Calculated properties

Formula	Symmetry	Theory	High-frequency dielectric constant ε∞	Lowest zone-centre optical mode frequency [1/cm]	Highest optical phonon frequency for q → 0 including the nonanalytic term [1/cm]	Highest principal value of the static permittivity tensor ε(0)
tetragonal Zn2GeS4	I-42m	r2SCAN	5.45	103	412	8.79